formula  case  theory  remark  result
the reaction CH3OH* → CH2OH* + H* on Mo(110) precovered with 8.0 O per nm²  1.12 nm² cell  optB88-vdW//rev-vdW-DF2  the same calculation in rev-vdW-DF2 missed its lab check on clean surfaces' barriers; any barrier to entering the layer is left out  transition-state energy relative to the gas-phase reactant 0.27 eV
Ru(acac)2(CO)₂* → Ru(CH₃C(O)CHC(CH₂)O)(acac)(CO)₂* + H* step on Ru(0001) with 5.7 CO per 100 Å² preadsorbed  1.59 nm² cell, acac: acetylacetonate  r2SCAN+rVV10//rev-vdW-DF2  the same calculation in rev-vdW-DF2 missed its lab check on clean surfaces' barriers; any barrier to entering the layer is left out; the top lies below the separated reactants or products  transition-state energy relative to the gas-phase reactant -3.57 eV
the reaction Ir(CH2CHCH2)(CO)3* → Ir(CH2CCH2)(CO)3* + H* on Ir(111) precovered with 3.1 CH2CHCH2 per nm²  1.61 nm² cell  r2SCAN+rVV10//rev-vdW-DF2  the same calculation in rev-vdW-DF2 missed its lab check on clean surfaces' barriers; the barrier may be far too high, as the path may not begin at the reactant's lowest pose  transition-state energy relative to the gas-phase reactant -3.38 eV; E_TS(covered) − E_TS(clean), both relative to the gas phase 0.78 eV